Simulation summary

r2SCAN predicts that La4GaGe2 in I-42d has an elastic constant C11 of 89.6 GPa, an elastic constant C12 of 29.6 GPa, an elastic constant C13 of 30.3 GPa, an elastic constant C33 of 87.3 GPa, an elastic constant C44 of 19.3 GPa and an elastic constant C66 of 9.2 GPa.
r2SCAN gives La3Co7B2 in C2/m an elastic constant C11 of 140 GPa, an elastic constant C12 of 71.2 GPa, an elastic constant C13 of 59.4 GPa, an elastic constant C22 of 200 GPa, an elastic constant C23 of 85.4 GPa and an elastic constant C33 of 197 GPa.
r2SCAN gives BaMgZnAl2 in Imm2 an elastic constant C11 of 95.5 GPa, an elastic constant C12 of 15.9 GPa, an elastic constant C13 of 33.8 GPa, an elastic constant C22 of 91.1 GPa, an elastic constant C23 of 27.7 GPa and an elastic constant C33 of 76.1 GPa.
r2SCAN predicts that Ag3ZnGa6 in P-3m1 (remark: elastically unstable) has an elastic constant C11 of 89.6 GPa, an elastic constant C12 of 70.8 GPa, an elastic constant C13 of 57.5 GPa, an elastic constant C33 of 166 GPa, an elastic constant C44 of -9.7 GPa and an elastic constant C14 of -3.8 GPa.
r2SCAN predicts that PdAl2 in Fm-3m has an elastic constant C11 of 164 GPa, an elastic constant C12 of 99.7 GPa and an elastic constant C44 of 42.2 GPa.
r2SCAN predicts that La8NiAl2 in C2/m has an elastic constant C46 of 2.8 GPa.
r2SCAN gives Y6AuZn5 in Cmmm an elastic constant C11 of 124 GPa, an elastic constant C12 of 33.6 GPa, an elastic constant C13 of 53.1 GPa, an elastic constant C22 of 126 GPa, an elastic constant C23 of 50.5 GPa and an elastic constant C33 of 104 GPa.
r2SCAN gives BaCu4TiO(PO4)4 in P4212 an elastic constant C11 of 178 GPa, an elastic constant C12 of 21.5 GPa, an elastic constant C13 of 52.0 GPa, an elastic constant C33 of 114 GPa, an elastic constant C44 of 25.2 GPa and an elastic constant C66 of 50.5 GPa.
r2SCAN predicts that Mg5NiAg4 in P4/mmm has an elastic constant C11 of 98.7 GPa, an elastic constant C12 of 60.0 GPa, an elastic constant C13 of 68.6 GPa, an elastic constant C33 of 83.3 GPa, an elastic constant C44 of 58.3 GPa and an elastic constant C66 of 50.9 GPa.
r2SCAN gives witherite (barium carbonate) in Pnma an elastic constant C11 of 53.7 GPa, an elastic constant C12 of 37.1 GPa, an elastic constant C13 of 41.2 GPa, an elastic constant C22 of 120 GPa, an elastic constant C23 of 52.2 GPa and an elastic constant C33 of 92.4 GPa.
r2SCAN predicts that ScPtCuAl in F-43m has an elastic constant C11 of 180 GPa, an elastic constant C12 of 127 GPa and an elastic constant C44 of 55.2 GPa.
r2SCAN gives Mg2Zr2Zn in I4/mmm an elastic constant C11 of 101 GPa, an elastic constant C12 of 55.5 GPa, an elastic constant C13 of 51.3 GPa, an elastic constant C33 of 82.6 GPa, an elastic constant C44 of 61.9 GPa and an elastic constant C66 of 38.9 GPa.